We ran HSE06 on SrCaLa$_4$C$_2$Sn$_2$ in I4/mmm and found that its transverse sound velocity v$_t$ of the polycrystalline aggregate is 2.891 km s⁻¹ and its elastic Debye temperature θ$_D$ is 311.9 K.